DFT results

CrCuTe$_{2}$ (P$\bar{4}$m2, no. 115) was studied in LDA, where its magnetic moment per atom equals 0.75 Bohr magnetons per atom.

CdGeO3 ilmenite (R-3) was studied in LDA, where its calculated bandgap energy equals 1.57 eV.

Al3BSb4 (P-43m) (-2% uniaxial strain along [001]) was studied in SevenNet-0 (machine-learned potential), where its mean atomic volume equals 26.6 Å^3/atom.

Ge$_{3}$C (P$\bar{4}$m2, no. 115) (+2% axial strain in the [100] direction) was studied in PBE, where its mean atomic volume equals 17.7 Å^3/atom.

Experimentally, LiF (Fm-3m) at ambient pressure has a band gap of 13.7 eV (single crystal, direct). Within GLLB-SC, LiF (Fm$\bar{3}$m, no. 225) (under 5 GPa pressure) is found to have a calculated bandgap energy of 15.74 eV.

Within r2SCAN+D3(BJ), AlInPSb (R3m, no. 160) (-2% equibiaxial strain in (0001)) is found to have an E(ε) − E(0) of 9.662 meV atom⁻¹ and a ⟨σ$_{∥}$⟩ (tension positive) of -2.890 GPa.

Within MACE-MPA-0 (machine-learned potential), NiRu$_{3}$ (Pmmm, no. 47) (-1% equibiaxial strain in (001)) is found to have an E(ε) − E(0) of 4.652 meV atom⁻¹ and a ⟨σ$_{∥}$⟩ (tension positive) of -5.694 GPa.

Bi$_{2}$Cu$_{3}$ (P$\bar{3}$m1, no. 164) was studied in PBEsol, where its mean atomic volume equals 21.2 Å^3/atom.

MnSe$_{2}$ (Fd$\bar{3}$m, no. 227) (keeping the MnS$_{2}$ lattice) was studied in PBE, where its N(E) within ~0.4 eV of E$_{F}$ equals 0.489 states/eV per atom, its spin polarization around the Fermi energy equals -8.75 %, its shear modulus (VRH average) equals 24.31 GPa, its E$_{VRH}$ equals 64.55 GPa, its elastic stiffness c11 equals 92.62 GPa and its elastic stiffness c12 equals 47.34 GPa.

Within PBEsol, Sn$_{3}$Ge$_{3}$N$_{8}$ (Pm, no. 6) (remark: doubtful) is found to have an orientationally averaged effective hole mass (harmonic average) of 2.593 m_0.

AlGa$_{3}$O$_{6}$ (Cm, no. 8) (-1.5% axial strain in the [001] direction) was studied in PBE (remark: doubtful), where its orientationally averaged effective hole mass (harmonic average) equals 0.917 m_0.

Within PBE+D3(BJ), MoWS$_{2}$Se$_{2}$ (Pm, no. 6) (-3% equibiaxial strain in (001)) (remark: without LO-TO splitting) is found to have a highest phonon wavenumber at q = 0 (without LO–TO splitting) of 440 cm⁻¹.